## diamond cubic Si, B on a lattice site complexed with S on a lattice site, charge 0, spin 1/2, about C3v symmetry, nucleus: Si with 4 Si at 2.35 to 2.36 Å, 5.58 Å from the atom with the most spin, mean of 3 alike
PBEsol on HSE06 geometries results
remark: probably depends on the cell's size; the isotropic part lacks core polarization
²⁹Si isotropic hyperfine coupling constant: -21.6 MHz
axial component b of the ²⁹Si hyperfine tensor (A∥ = a + 2b): -0.70 MHz

## amorphous InGaZnO₄ surface with an OH density of 6.9 nm⁻², etch step *In + *OH + HCl(g) + H2O(g) → *In-Cl + H2O(g) + H2O(g) (HCl turning OH into H2O, with H2O as the proton's relay, with its Cl going to In), 1.16 nm² slab cell
HSE06-D3(BJ)//r2SCAN+rVV10 results
remark: not checked against measurements; one patch of a glass that a learned potential made; the surface is metastable, as it has a lower form
coadsorption energy of the two molecules before reaction (negative = bound): -0.94 eV
reaction energy at infinite separation of both reactants and products: -1.17 eV
ΔE from separated reactants to adsorbed products, prior to desorption: -2.20 eV
total desorption energy of both gaseous products: 1.03 eV

## Th at the Ir(111)/TiN(111) coincidence interface with N-terminated TiN, most compressed Ir site substituted (one solute per 1.02 nm²), 16:13 commensurate cells, misorientation 13.9°, TiN strains 0.8% and 0.8%
DFT (r2SCAN) results
remark: not checked against measurements; an idealized interface, with no sites tried inside the TiN; the solute relaxes over 1 Å off that site
solute binding energy relative to a substitutional site in bulk Ir, negative if bound: -3.26 eV

## an isolated pair of neutral H and Ni atoms, lowest electronic state found
scalar-relativistic r2SCAN results
highest occupied molecular orbital energy at a separation of 0.05 Å: -4.73 eV
highest occupied molecular orbital energy at a separation of 0.07 Å: -4.49 eV
highest occupied molecular orbital energy at a separation of 0.1 Å: -4.10 eV
highest occupied molecular orbital energy at a separation of 0.125 Å: -3.81 eV
highest occupied molecular orbital energy at a separation of 0.15 Å: -3.57 eV
highest occupied molecular orbital energy at a separation of 0.2 Å: -3.29 eV

## Si dangling bond (backed by two O and one Ge) near the interface of SiO2 on Ge(001), 1.1 Å into the amorphous SiO2 from interface 2, total charge 0, reaction: Si• + H2O → Si-OH + H
DFT (r2SCAN) results
remark: one path at one site in one model; the released atom ends up bonded, not free; the start was held apart, and is no minimum; more than one step, with one saddle converged; the path dips below its start; only H's modes are counted; not checked against measurements
ΔE_ZPE‡ (forward, H): -0.258 eV
forward-barrier shift from zero-point motion with deuterium: -0.182 eV
zero-point vibrational energy correction to the reverse activation barrier, ordinary hydrogen (¹H): -0.119 eV
zero-point contribution to the barrier of the back reaction with deuterium: -0.084 eV
reaction-energy shift from zero-point motion for ¹H: -0.139 eV
ZPE correction to the reaction energy (D): -0.098 eV

## Si–N bond rupture upon HF attack on the silicon nitride model compound Si(NH₂)₂(OH)-NH₂ in aqueous media, 3 extra explicit H2O, [etchant] = 1 M, associative pathway
ωB97M-V/C-PCM//B3LYP-D4 results
remark: this method missed its lab check
ΔG of the reactant complex vs. separated reactants (25 °C): -7.1 kJ mol⁻¹
Gibbs free energy change at 25 °C from the separated reactants to transition state 1 (Si-F bond-forming step): 21.7 kJ mol⁻¹
free energy of intermediate 1 (adduct) at 25 °C with respect to the separated reactants: -43.2 kJ mol⁻¹
ΔG(separated reactants → adduct Int2) at 25 °C: -42.7 kJ mol⁻¹
Gibbs free energy of TS2 (Si–N bond cleavage) relative to the separated reactants at 25 °C: -30.2 kJ mol⁻¹
relative Gibbs energy of the post-reaction complex (25 °C, separated reactants as zero): -91.2 kJ mol⁻¹

## wurtzite GaN with Li on 8.33% of the cation sites and Hf on 16.7% of the cation sites, stress-free, one quasi-random Ga36Hf8Li4N48 cell, single domain
DFT (LDA) results
remark: not checked against measurements
stiffness matrix element C11: 286 GPa
stiffness matrix element C12: 129 GPa
stiffness matrix element C13: 109 GPa
stiffness matrix element C33: 254 GPa
stiffness matrix element C44: 75 GPa

## c-In₂O₃, interstitial Mg, in the lowest-lying minimum on its diffusion path
hybrid DFT (HSE06) results
remark: not checked against measurements
Ω_rel for q = +2 with EF at the valence-band maximum: 7.2 Å^3
Ω_rel for q = +2 with EF at the conduction-band minimum: 19.1 Å^3

## splitting of BiBr(g) into atomic bismuth and atomic bromine
B2GP-PLYP-D3(BJ)//ωB97X-D3(BJ) results
remark: not checked against measurements
bond cleavage energy at 0 K: 2.65 eV

## hydroxylated α-Al₂O₃(0001) termination with 15.3 μ-OH/nm², surface O atom (bonded to H and Al, and to Ge of the adsorbate; donating an H bond to O; 0.2 Å above the adsorbate-free surface's top heavy atom) beside intact adsorbed GeF4, adsorbed at a surface density of 0.73 × 10¹⁴ per cm²
r2SCAN on r2SCAN+rVV10 geometries results
ground-state q_Bader(O): -1.42 e
net Bader charge of the core-ionized oxygen atom, core-hole charge included: -0.88 e

## otherwise clean Ge (001)-2×1 surface with +1.5% in-plane lattice strain, reaction H* + H* → H2(g) (recombinative desorption) at the two atoms of one dimer (Ge-H and Ge-H), in-plane supercell area 2.64 nm²
transition-state theory on rev-vdW-DF2//r2SCAN+rVV10 results
remark: r2SCAN+rVV10 missed its lab check on barriers
log10(k/s⁻¹) at 300 °C: -0.3
log10(k/s⁻¹) at 400 °C: 1.8
log10(k/s⁻¹) at 500 °C: 3.4

## OH-covered Cu₂O(100) (5.6 bridging OH per nm²), a model for native Cu oxide, reaction Mo(NMe2)4 → Mo(NMe2)3* + NMe2* (with further changes of bonds; Mo(NMe2)4 = tetrakis(dimethylamido)molybdenum), in-plane cell area 1.43 nm²
HSE06-D3(BJ)//r2SCAN+rVV10 results
remark: r2SCAN+rVV10 missed its lab check on barriers; a lower path may exist; its electronic state is in doubt
activation barrier from the adsorbed state: 0.85 eV
transition-state energy relative to the separated reactants: -0.40 eV